DFT results

Within r2SCAN+rVV10, Ca₁₁AlSb₉ (Iba2, #45) is found to have a volume of 29.2 Å³/atom.
Ru₉Al₃B₈ (P6̄2m, #189) was studied in r²SCAN, where its volume equals 10.5 Å³/atom.